Relaxed structures from a DFT study of the step O-H* + SiMe3(NMe2) → O-SiMe3* + HNMe2 on amorphous HfO2 with 6.7 OH per nm²

They can include metastable forms, forms that only their symmetry keeps from distorting, and reference structures, such as a clean host or a free molecule. Many lattices were held, and may come from another functional. Learned potentials proposed many of the starting structures, and made any amorphous part.

A slab (3 C, 22 H, 28 Hf, 63 O and 1 Si atoms), relaxed in r2SCAN+rVV10 with the first 49 atoms held:
117
Lattice="11.0452 0 0 -0.3012 10.8186 0 0 0 26" pbc="T T F"
H 3.936 6.808 4.75
O 4.146 7.474 5.405
H 0.503 1.544 5.771
H 2.618 3.776 5.756
O 1.034 0.885 6.229
O 1.971 3.436 6.377
H 6.892 8.544 6.441
O 1.544 9.102 6.62
O 9.528 8.735 6.816
O 2.018 6.307 7.05
Hf 3.057 7.979 6.959
H 4.377 10.627 6.97
O 4.565 9.685 7.062
Hf -0.088 9.996 7.308
O 6.901 8.256 7.36
O 10.165 4.413 7.5
Hf 2.333 1.742 7.664
O 4.261 1.958 7.666
Hf 1.026 4.792 7.731
H 6.879 6.044 7.708
O 9.872 0.572 8.037
O 6.962 5.309 8.328
O 7.57 2.533 8.501
Hf 8.725 8.243 8.532
O 1.72 0.124 8.682
Hf 5.617 9.168 8.792
O 1.548 3.061 8.88
Hf 8.717 4.309 8.859
O 3.958 7.954 8.867
Hf 5.618 2.347 9.106
O 9.403 6.454 9.14
O 10.53 9.066 9.181
O 5.564 0.263 9.317
Hf 8.797 1.012 9.53
O 0.983 5.385 9.622
O 7.66 9.826 9.586
O 5.046 4.194 9.701
O 6.887 7.56 9.723
O 9.74 2.813 9.966
Hf 6.206 5.764 10.44
O 1.466 8.172 10.411
Hf 0.732 10.249 10.45
Hf -0.152 6.857 10.578
Hf 0.517 3.438 10.67
O 7.726 4.499 10.706
O 4.279 2.08 10.811
Hf 3.387 7.977 10.929
O 5.192 9.052 10.918
O 6.846 1.814 10.953
O 9.96 0.162 11.012
O 0.981 1.477 11.087
O 4.177 6.113 11.079
O 10.299 5.037 11.345
O 2.796 10.174 11.297
Hf 5.155 0.3 11.38
Hf 4.028 4.004 11.518
O 9.411 8.091 11.535
Hf 7.387 8.703 11.487
O 2.089 3.876 11.906
O 6.744 6.887 12.212
O 6.69 10.463 12.23
Hf 7.484 3.13 12.359
O 5.78 4.258 12.353
O 0.451 9.906 12.478
Hf 10.796 1.064 12.74
O 0.388 6.871 12.67
O 8.866 1.73 13.003
O -0.065 3.158 12.98
O 3.018 8.108 12.989
O 4.432 0.144 13.274
Hf 10.224 5.155 13.333
O 8.278 4.704 13.547
Hf 10.159 8.596 13.495
Hf 2.251 10.082 13.505
O 7.954 8.772 13.57
H 5.788 4.892 13.655
O 1.579 1.226 13.815
O 6.572 1.871 13.842
O 3.202 5.194 13.762
Hf 7.918 0.134 13.882
Hf 1.868 3.33 13.907
O 3.91 2.86 14.035
Hf 7.412 6.704 14.114
Hf 1.932 6.798 14.123
O 9.634 10.523 14.141
O 9.453 6.845 14.368
O 0.75 5.054 14.572
O 5.872 5.33 14.581
O 0.997 8.617 14.606
Hf 4.935 1.314 14.83
O 3.116 10.674 15.45
O 6.239 10.687 15.435
Hf 4.197 4.654 15.547
O 6.548 7.744 15.615
H 6.147 9.741 15.681
O 2.976 6.445 15.917
O 2.35 3.597 15.993
H 5.93 7.244 16.165
H 2.509 10.741 16.193
O 5.011 2.77 16.353
H 1.673 4.184 16.352
H 7.773 4.305 16.491
H 3.146 6.923 16.732
H 8.248 5.98 16.859
H 5.362 2.806 17.247
O 5.023 5.422 17.221
C 7.894 5.039 17.296
H 8.69 4.682 17.958
Si 6.293 5.286 18.24
H 6.54 7.71 18.637
H 6.331 2.844 18.922
C 6.406 6.832 19.277
C 6.05 3.803 19.374
H 5.015 3.726 19.719
H 5.499 6.981 19.87
H 7.255 6.794 19.966
H 6.684 3.904 20.26

A slab (3 C, 22 H, 28 Hf, 63 O and 1 Si atoms), relaxed in rev-vdW-DF2 with the first 49 atoms held:
117
Lattice="11.0452 0 0 -0.3012 10.8186 0 0 0 26" pbc="T T F"
H 3.936 6.808 4.75
O 4.146 7.474 5.405
H 0.503 1.544 5.771
H 2.618 3.776 5.756
O 1.034 0.885 6.229
O 1.971 3.436 6.377
H 6.892 8.544 6.441
O 1.544 9.102 6.62
O 9.528 8.735 6.816
O 2.018 6.307 7.05
Hf 3.057 7.979 6.959
H 4.377 10.627 6.97
O 4.565 9.685 7.062
Hf -0.088 9.996 7.308
O 6.901 8.256 7.36
O 10.165 4.413 7.5
Hf 2.333 1.742 7.664
O 4.261 1.958 7.666
Hf 1.026 4.792 7.731
H 6.879 6.044 7.708
O 9.872 0.572 8.037
O 6.962 5.309 8.328
O 7.57 2.533 8.501
Hf 8.725 8.243 8.532
O 1.72 0.124 8.682
Hf 5.617 9.168 8.792
O 1.548 3.061 8.88
Hf 8.717 4.309 8.859
O 3.958 7.954 8.867
Hf 5.618 2.347 9.106
O 9.403 6.454 9.14
O 10.53 9.066 9.181
O 5.564 0.263 9.317
Hf 8.797 1.012 9.53
O 0.983 5.385 9.622
O 7.66 9.826 9.586
O 5.046 4.194 9.701
O 6.887 7.56 9.723
O 9.74 2.813 9.966
Hf 6.206 5.764 10.44
O 1.466 8.172 10.411
Hf 0.732 10.249 10.45
Hf -0.152 6.857 10.578
Hf 0.517 3.438 10.67
O 7.726 4.499 10.706
O 4.279 2.08 10.811
Hf 3.387 7.977 10.929
O 5.192 9.052 10.918
O 6.846 1.814 10.953
O 9.972 0.157 11.015
O 0.994 1.481 11.1
O 4.167 6.106 11.085
O 2.805 10.177 11.305
Hf 5.149 0.297 11.396
O 10.296 5.034 11.358
Hf 4.02 4.004 11.522
O 9.413 8.088 11.55
Hf 7.392 8.704 11.5
O 2.079 3.887 11.94
O 6.733 6.885 12.229
O 6.689 10.463 12.253
Hf 7.482 3.122 12.379
O 5.765 4.24 12.387
O 0.46 9.896 12.492
O 0.396 6.869 12.692
Hf 10.807 1.061 12.762
O 8.868 1.722 13.011
O -0.068 3.156 13.024
O 3.026 8.101 13.005
O 4.439 0.153 13.307
Hf 10.227 5.152 13.358
Hf 10.166 8.59 13.526
Hf 2.257 10.08 13.537
O 8.27 4.706 13.567
O 7.955 8.769 13.596
H 5.776 4.872 13.701
O 1.592 1.219 13.844
O 3.209 5.182 13.819
Hf 7.924 0.128 13.919
O 6.584 1.87 13.891
Hf 1.875 3.336 13.96
O 3.911 2.847 14.13
Hf 7.404 6.705 14.144
Hf 1.942 6.796 14.162
O 9.647 10.523 14.182
O 9.452 6.841 14.412
O 0.746 5.06 14.623
O 5.873 5.316 14.634
O 1.002 8.619 14.648
Hf 4.95 1.295 14.897
O 3.128 10.641 15.499
O 6.26 10.661 15.491
Hf 4.202 4.643 15.631
O 6.541 7.755 15.657
H 6.179 9.696 15.726
O 2.988 6.456 15.972
O 2.333 3.598 16.066
H 5.922 7.252 16.223
H 2.519 10.692 16.255
O 5.022 2.749 16.439
H 1.646 4.194 16.423
H 7.81 4.245 16.643
H 3.145 6.949 16.794
H 8.286 5.94 16.968
H 5.391 2.771 17.336
O 5.039 5.424 17.303
C 7.922 5.008 17.434
H 8.713 4.665 18.124
Si 6.302 5.286 18.357
H 6.575 7.731 18.732
H 6.246 2.835 19.065
C 6.415 6.854 19.382
C 6.016 3.818 19.515
H 4.977 3.791 19.882
H 5.492 7.021 19.961
H 7.257 6.808 20.093
H 6.678 3.902 20.395

A slab (3 C, 22 H, 28 Hf, 63 O and 1 Si atoms), relaxed in PBEsol with the first 49 atoms held:
117
Lattice="11.0452 0 0 -0.3012 10.8186 0 0 0 26" pbc="T T F"
H 3.936 6.808 4.75
O 4.146 7.474 5.405
H 0.503 1.544 5.771
H 2.618 3.776 5.756
O 1.034 0.885 6.229
O 1.971 3.436 6.377
H 6.892 8.544 6.441
O 1.544 9.102 6.62
O 9.528 8.735 6.816
O 2.018 6.307 7.05
Hf 3.057 7.979 6.959
H 4.377 10.627 6.97
O 4.565 9.685 7.062
Hf -0.088 9.996 7.308
O 6.901 8.256 7.36
O 10.165 4.413 7.5
Hf 2.333 1.742 7.664
O 4.261 1.958 7.666
Hf 1.026 4.792 7.731
H 6.879 6.044 7.708
O 9.872 0.572 8.037
O 6.962 5.309 8.328
O 7.57 2.533 8.501
Hf 8.725 8.243 8.532
O 1.72 0.124 8.682
Hf 5.617 9.168 8.792
O 1.548 3.061 8.88
Hf 8.717 4.309 8.859
O 3.958 7.954 8.867
Hf 5.618 2.347 9.106
O 9.403 6.454 9.14
O 10.53 9.066 9.181
O 5.564 0.263 9.317
Hf 8.797 1.012 9.53
O 0.983 5.385 9.622
O 7.66 9.826 9.586
O 5.046 4.194 9.701
O 6.887 7.56 9.723
O 9.74 2.813 9.966
Hf 6.206 5.764 10.44
O 1.466 8.172 10.411
Hf 0.732 10.249 10.45
Hf -0.152 6.857 10.578
Hf 0.517 3.438 10.67
O 7.726 4.499 10.706
O 4.279 2.08 10.811
Hf 3.387 7.977 10.929
O 5.192 9.052 10.918
O 6.846 1.814 10.953
O 9.965 0.164 11.005
O 0.982 1.476 11.081
O 4.182 6.109 11.079
O 10.298 5.035 11.34
O 2.795 10.168 11.301
Hf 5.161 0.301 11.381
Hf 4.037 4.002 11.526
O 9.414 8.095 11.533
Hf 7.393 8.702 11.481
O 2.096 3.872 11.9
O 6.747 6.886 12.206
O 6.693 10.461 12.222
Hf 7.491 3.126 12.359
O 5.786 4.26 12.38
O 0.45 9.906 12.478
Hf 10.8 1.063 12.737
O 0.381 6.869 12.668
O 8.871 1.734 13.012
O -0.063 3.159 12.97
O 3.014 8.098 12.983
O 4.432 0.139 13.273
Hf 10.226 5.156 13.327
O 8.278 4.707 13.549
Hf 10.157 8.594 13.49
Hf 2.25 10.076 13.501
H 5.801 4.882 13.649
O 7.955 8.769 13.567
O 1.58 1.223 13.809
O 6.576 1.859 13.838
O 3.204 5.182 13.753
Hf 7.92 0.129 13.877
Hf 1.874 3.327 13.9
O 3.913 2.85 14.039
Hf 7.417 6.707 14.108
Hf 1.929 6.793 14.12
O 9.636 10.519 14.137
O 9.455 6.842 14.369
O 0.75 5.049 14.571
O 5.88 5.34 14.597
O 1 8.612 14.6
Hf 4.942 1.301 14.834
O 3.115 10.669 15.44
O 6.246 10.66 15.423
Hf 4.199 4.643 15.544
O 6.574 7.754 15.621
H 6.175 9.69 15.653
O 2.97 6.432 15.902
O 2.339 3.604 15.982
H 5.968 7.23 16.183
H 2.501 10.746 16.189
O 5.003 2.765 16.35
H 1.658 4.235 16.288
H 3.149 6.876 16.747
H 5.35 2.828 17.258
O 4.938 5.403 17.261
H 8.022 4.87 17.357
H 7.83 6.619 17.661
C 7.693 5.616 18.102
Si 5.909 5.318 18.584
H 6.37 2.834 18.848
H 8.363 5.534 18.977
C 5.786 3.61 19.38
H 5.406 7.612 19.405
H 4.741 3.268 19.476
C 5.353 6.597 19.835
H 4.314 6.418 20.159
H 6.211 3.644 20.399
H 5.993 6.583 20.734
